Simulation summary

Compound & Symmetry & System & Method & Remark & Result & experimental value \\
\hline
L12 ScPd3 & Pm-3m & Al substituting for Pd, 1 in 24 & SevenNet-0 (machine-learned potential) & - & substitution energy -0.52 eV & - \\
tetragonal Ba$_{2}$TiO$_{4}$ & I4/mmm & - & GGA-PBE & - & calculated maximum gap around the Fermi energy 1.817 eV; calculated energy separation between the highest filled and lowest empty states 1.817 eV & - \\
monoclinic SnMoSe$_{4}$ & P2$_{1}$/m & - & PBE+D3(BJ) & - & ΔE$_{f}$ -0.35 eV/atom & - \\
8H-ZnS & P63mc & N substituting for S (site 4 of 4), 4.17% N & r²SCAN & doubtful: the moment doesn't fit the electron count, so bands are partly filled on this k-mesh & calculated maximum gap around the Fermi energy 2.528 eV; calculated energy separation between the highest filled and lowest empty states 0.000 eV & undoped ZnS (8H, P63mc): band gap = 3.83 eV \\
rhombohedral Ga$_{4}$Se$_{3}$S & R3m & neutral gallium on the selenium site ($\mathrm{Ga_{Se}}$) (site 2 of 3), 32-site supercell & vdW-DF-C09 & doubtful: the moment doesn't fit the electron count, so bands are partly filled on this k-mesh & net spin magnetic moment per cell 0.630 μ_B; largest single-site spin moment (m$_{max}$) 0.204 μ_B & - \\
cubic Ni$_{2}$SiO$_{4}$ & Fd-3m & - & PET-OMat-S (machine-learned potential) & - & highest Γ-point phonon frequency of the simulation cell 806.0 1/cm & - \\
InGaN2 & - & (11-20) film, about 8 Å thick (on the ordered crystal's own axes), with Al for the outermost In & PW91 & - & IP 5.61 eV & - \\
cubic Li$_{3}$Sb & - & neutral antimony vacancy ($\mathrm{V_{Sb}}$), 32-site supercell & PW91 & doubtful: the moment doesn't fit the electron count, so bands are partly filled on this k-mesh & net spin magnetic moment per cell 0.845 μ_B; largest single-site spin moment (m$_{max}$) 0.006 μ_B & - \\
HfS$_{2}$ & - & neutral sulfur on the hafnium site ($\mathrm{S_{Hf}}$) in a sheet, 36-site supercell & GGA-PBE & doubtful & conduction band minimum below the vacuum level 4.94 eV & - \\
triclinic Al$_{5}$InP$_{3}$As$_{3}$ & P1 & - & PW91 & doubtful: it includes the strain energy of another functional's geometry & ΔE$_{f}$ -0.53 eV/atom & - \\
trigonal HgTe & P3$_{2}$21 & (10-10) face, 15.1 Å slab & GGA-PBE & - & mean NN distance 2.743 Å; vertical distance between the film's topmost and bottommost nuclei 14.53 Å; shortest interatomic contact 2.700 Å & - \\
rhombohedral K$_{5}$CuSb$_{2}$ & R-3m & antimony-site tin ($\mathrm{Sn_{Sb}}$), +1.2% biaxial strain in the (0001) plane (indexed on the ordered cell), 1 in 8 & GGA-PBEsol & - & unit-cell edge length a 5.961 Å; c-axis lattice parameter 27.94 Å; average nearest-neighbor distance at the doped site 2.486 Å; relative change in mean atomic volume 0.525 % & - \\
Ti3CN2 & P-3m1 & (10-10) surface, 10.5 Å film & GGA-PBE & - & mean NN distance 2.020 Å; vertical distance between the film's topmost and bottommost nuclei 9.219 Å; shortest interatomic contact 1.893 Å & - \\
Bi$_{3}$SbS$_{6}$ & - & neutral bismuth vacancy ($\mathrm{V_{Bi}}$) (site 3 of 3) in a sheet, 30-site supercell & r²SCAN+D4 & doubtful & calculated energy separation between the highest filled and lowest empty states 0.284 eV & - \\
rhombohedral ZrSiC$_{2}$ & R3m & (11-20) face, 9.9 Å slab & GGA-PBE & - & calculated energy gap 0.78 eV & - \\
rhombohedral GeGa$_{2}$Te$_{4}$ & R3m & ultrathin sheet, 2 ML & rev-vdW-DF2 & - & mean NN distance 2.795 Å; vertical height h between the lowest and highest atoms 23.52 Å; average interlayer spacing 13.27 Å & - \\